Calculated properties

MACE-MPA-0 (machine-learned potential) gives rhombohedral ordered HgS0.5Se0.5 in R-3m (remark: doubtful: it includes the strain energy of another functional's geometry) an energy of formation of -0.01 eV per atom.
PBE gives orthorhombic LuCr2Co2B in Cmm2 an energy of formation of -0.17 eV per atom.